DFT results

With DFT (r2SCAN), we obtain for triclinic RbVO₈I₂ (space group P-1) a mean on-site interatomic force constant (IFC) for Rb of 28 N/m, a mean on-site interatomic force constant (IFC) for V of 680 N/m, a mean on-site interatomic force constant (IFC) for I of 583 N/m and a mean on-site interatomic force constant (IFC) for O of 232 N/m.

Calculations on trigonal SnGd₂I₂ (space group P-3m1) with r2SCAN+rVV10 yield a mean on-site interatomic force constant (IFC) for Gd of 93 N/m, a mean on-site interatomic force constant (IFC) for Sn of 111 N/m and a mean on-site interatomic force constant (IFC) for I of 48 N/m.

With r2SCAN+U, we obtain for BiCrTiO6 (space group P42nm) a mean on-site interatomic force constant (IFC) for Bi of 437 N/m, a mean on-site interatomic force constant (IFC) for Cr of 328 N/m, a mean on-site interatomic force constant (IFC) for Ti of 265 N/m and a mean on-site interatomic force constant (IFC) for O of 204 N/m.

With DFT (r2SCAN), we obtain for BaPt(PO4)2 (space group C2/m) a mean on-site interatomic force constant (IFC) for Ba of 83 N/m, a mean on-site interatomic force constant (IFC) for Pt of 728 N/m, a mean on-site interatomic force constant (IFC) for P of 964 N/m and a mean on-site interatomic force constant (IFC) for O of 353 N/m.

Calculations on rhombohedral Ni₃Mg₅O₈ (space group R-3m) with r2SCAN+U yield a mean on-site interatomic force constant (IFC) for Mg of 188 N/m, a mean on-site interatomic force constant (IFC) for Ni of 206 N/m and a mean on-site interatomic force constant (IFC) for O of 194 N/m.

With DFT (r2SCAN), we obtain for cubic PuYRb₂O₆ (space group Fm-3m) a mean on-site interatomic force constant (IFC) for Rb of 58 N/m, a mean on-site interatomic force constant (IFC) for Y of 182 N/m, a mean on-site interatomic force constant (IFC) for Pu of 772 N/m and a mean on-site interatomic force constant (IFC) for O of 140 N/m.

With r2SCAN+U, we obtain for rhombohedral CoBa₂B₆O₁₂ (space group R-3) a mean on-site interatomic force constant (IFC) for Ba of 98 N/m, a mean on-site interatomic force constant (IFC) for Co of 150 N/m, a mean on-site interatomic force constant (IFC) for B of 651 N/m and a mean on-site interatomic force constant (IFC) for O of 394 N/m.

Calculations on B3 magnesium telluride with r2SCAN+rVV10 yield a mean on-site interatomic force constant (IFC) for Mg of 80 N/m and a mean on-site interatomic force constant (IFC) for Te of 94 N/m.

Calculations on tetragonal SrNa₂P₄O₁₂ (space group P4/nbm) with DFT (r2SCAN) yield a mean on-site interatomic force constant (IFC) for Na of 52 N/m, a mean on-site interatomic force constant (IFC) for Sr of 126 N/m, a mean on-site interatomic force constant (IFC) for P of 1028 N/m and a mean on-site interatomic force constant (IFC) for O of 382 N/m.

Calculations on tetragonal SnBeCu₂Se₄ (space group I-4) with DFT (r2SCAN) yield a mean on-site interatomic force constant (IFC) for Cu of 61 N/m, a mean on-site interatomic force constant (IFC) for Be of 104 N/m, a mean on-site interatomic force constant (IFC) for Sn of 179 N/m and a mean on-site interatomic force constant (IFC) for Se of 138 N/m.

With DFT (r2SCAN), we obtain for orthorhombic ordered Ba₁.₅Ca₀.₅Sn (space group Ibam) a mean on-site interatomic force constant (IFC) for Ba of 42 N/m, a mean on-site interatomic force constant (IFC) for Ca of 54 N/m and a mean on-site interatomic force constant (IFC) for Sn of 55 N/m.

With DFT (r2SCAN), we obtain for trigonal RhCaTeO₆ (space group P312) a mean on-site interatomic force constant (IFC) for Ca of 100 N/m, a mean on-site interatomic force constant (IFC) for Rh of 602 N/m, a mean on-site interatomic force constant (IFC) for Te of 638 N/m and a mean on-site interatomic force constant (IFC) for O of 229 N/m.

With r2SCAN+rVV10, we obtain for chalcopyrite CdSiSb₂ a mean on-site interatomic force constant (IFC) for Cd of 84 N/m, a mean on-site interatomic force constant (IFC) for Si of 162 N/m and a mean on-site interatomic force constant (IFC) for Sb of 142 N/m.

Calculations on monoclinic ordered Hg₀.₅Zn₀.₅S (space group Cm) with DFT (r2SCAN) yield a mean on-site interatomic force constant (IFC) for Hg of 71 N/m, a mean on-site interatomic force constant (IFC) for Zn of 101 N/m and a mean on-site interatomic force constant (IFC) for S of 131 N/m.

Calculations on trigonal InYSe₃ (space group P3m1) with r2SCAN+rVV10 yield a mean on-site interatomic force constant (IFC) for Y of 131 N/m, a mean on-site interatomic force constant (IFC) for In of 136 N/m and a mean on-site interatomic force constant (IFC) for Se of 105 N/m.

Calculations on K2NaGaAs2 (space group Ibam) with r2SCAN+rVV10 yield a mean on-site interatomic force constant (IFC) for K of 28 N/m, a mean on-site interatomic force constant (IFC) for Na of 47 N/m, a mean on-site interatomic force constant (IFC) for Ga of 111 N/m and a mean on-site interatomic force constant (IFC) for As of 90 N/m.

Calculations on CoTi2O2(PO4)2 (space group P21/c) with r2SCAN+U yield a mean on-site interatomic force constant (IFC) for Co of 183 N/m, a mean on-site interatomic force constant (IFC) for Ti of 420 N/m, a mean on-site interatomic force constant (IFC) for P of 988 N/m and a mean on-site interatomic force constant (IFC) for O of 329 N/m.

With DFT (r2SCAN), we obtain for cubic AuScGe (space group F-43m) a mean on-site interatomic force constant (IFC) for Sc of 140 N/m, a mean on-site interatomic force constant (IFC) for Au of 143 N/m and a mean on-site interatomic force constant (IFC) for Ge of 115 N/m.

With DFT (r2SCAN), we obtain for monoclinic HfPN₃ (space group C2/c) a mean on-site interatomic force constant (IFC) for Hf of 316 N/m, a mean on-site interatomic force constant (IFC) for P of 707 N/m and a mean on-site interatomic force constant (IFC) for N of 373 N/m.

Calculations on HfNb2C3 (space group P-3m1) with DFT (r2SCAN) yield a mean on-site interatomic force constant (IFC) for Hf of 285 N/m, a mean on-site interatomic force constant (IFC) for Nb of 227 N/m and a mean on-site interatomic force constant (IFC) for C of 234 N/m.

Calculations on monoclinic CuCr₃P₄O₁₆ (space group Pm) with r2SCAN+U yield a mean on-site interatomic force constant (IFC) for Cu of 226 N/m, a mean on-site interatomic force constant (IFC) for Cr of 346 N/m, a mean on-site interatomic force constant (IFC) for P of 926 N/m and a mean on-site interatomic force constant (IFC) for O of 346 N/m.

With r2SCAN+rVV10, we obtain for monoclinic SnH₅C₂PO₃ (space group Cc) a mean on-site interatomic force constant (IFC) for Sn of 176 N/m, a mean on-site interatomic force constant (IFC) for H of 222 N/m, a mean on-site interatomic force constant (IFC) for C of 777 N/m, a mean on-site interatomic force constant (IFC) for P of 924 N/m and a mean on-site interatomic force constant (IFC) for O of 317 N/m.

With DFT (r2SCAN), we obtain for CsCl-type RhHf a mean on-site interatomic force constant (IFC) for Hf of 143 N/m and a mean on-site interatomic force constant (IFC) for Rh of 50 N/m.

Calculations on trigonal Ag₂SrSe₂ (space group P-3m1) with r2SCAN+rVV10 yield a mean on-site interatomic force constant (IFC) for Ag of 34 N/m, a mean on-site interatomic force constant (IFC) for Sr of 77 N/m and a mean on-site interatomic force constant (IFC) for Se of 90 N/m.

Calculations on chalcopyrite copper gallium disulfide (space group I-42d) with DFT (r2SCAN) yield a mean on-site interatomic force constant (IFC) for Cu of 66 N/m, a mean on-site interatomic force constant (IFC) for Ga of 177 N/m and a mean on-site interatomic force constant (IFC) for S of 168 N/m.

Calculations on BaErCuS3 (space group Cmcm) with DFT (r2SCAN) yield a mean on-site interatomic force constant (IFC) for Ba of 68 N/m, a mean on-site interatomic force constant (IFC) for Er of 138 N/m, a mean on-site interatomic force constant (IFC) for Cu of 62 N/m and a mean on-site interatomic force constant (IFC) for S of 111 N/m.

Calculations on monoclinic Cr₂P₃O₁₁ (space group C2/c) with r2SCAN+U yield a mean on-site interatomic force constant (IFC) for Cr of 392 N/m, a mean on-site interatomic force constant (IFC) for P of 901 N/m and a mean on-site interatomic force constant (IFC) for O of 351 N/m.

With DFT (r2SCAN), we obtain for monoclinic Sr₂Ge₃O₈ (space group C2/m) a mean on-site interatomic force constant (IFC) for Sr of 149 N/m, a mean on-site interatomic force constant (IFC) for Ge of 419 N/m and a mean on-site interatomic force constant (IFC) for O of 235 N/m.

Calculations on monoclinic As₂Se₂S (space group C2/m) with r2SCAN+rVV10 yield a mean on-site interatomic force constant (IFC) for As of 119 N/m, a mean on-site interatomic force constant (IFC) for Se of 97 N/m and a mean on-site interatomic force constant (IFC) for S of 102 N/m.

With r2SCAN+rVV10, we obtain for cubic Ca₃PI₃ (space group I4₁32) a mean on-site interatomic force constant (IFC) for Ca of 73 N/m, a mean on-site interatomic force constant (IFC) for P of 105 N/m and a mean on-site interatomic force constant (IFC) for I of 48 N/m.

With r2SCAN+U, we obtain for tetragonal ZnMn₂O₄ (zinc manganite) (space group I4₁/amd) a mean on-site interatomic force constant (IFC) for Zn of 157 N/m, a mean on-site interatomic force constant (IFC) for Mn of 330 N/m and a mean on-site interatomic force constant (IFC) for O of 212 N/m.

Calculations on tetragonal RbAuF₄ (rubidium tetrafluoroaurate) (space group I4/mcm) with DFT (r2SCAN) yield a mean on-site interatomic force constant (IFC) for Rb of 43 N/m, a mean on-site interatomic force constant (IFC) for Au of 582 N/m and a mean on-site interatomic force constant (IFC) for F of 140 N/m.